{"formula": "Y4Se3S", "sg": "Cmmm", "xc": "r2SCAN meta-GGA", "r2SCAN pairing gap variation over the Fermi surface, with spin-orbit correction if any [%]": 76, "r2SCAN London penetration depth λL in the clean limit, including any SOC correction [nm]": 65, "ξ_clean (r²SCAN, incl. spin-orbit coupling correction, if any) [nm]": 537, "λ × mean-squared phonon energy from r2SCAN (SOC correction included, if any) [meV²]": 123, "r2SCAN logarithmically averaged phonon energy ħω_log, with the spin-orbit coupling correction if any [meV]": 12.9}
{"formula": "SrZn2Sb2", "sg": "Pnma", "case": "temperature: 300, bands: hse06, carriers: electrons, doping: 19", "xc": "phonons at Γ and the response to a field (r²SCAN+rVV10)", "relative permittivity εr (static, AMSET input)": 25.6, "effective PO phonon energy ħω_PO [meV]": 16}
{"formula": "Ca3Hg3Sb4", "sg": "Cmc2_1", "xc": "Boltzmann equation in r²SCAN", "relative coherence contribution to the lattice thermal conductivity at room temperature (BTE, r2SCAN) [%]": 39.45, "average phonon broadening relative to mode frequency at room temperature from the BTE with the r2SCAN functional [%]": 6.26}
{"formula": "Sr3Sc2Ir2O12 (110) surface", "sg": "P4_2/n", "xc": "r2SCAN meta-GGA", "surface energy γ [J/m^2]": 1.29}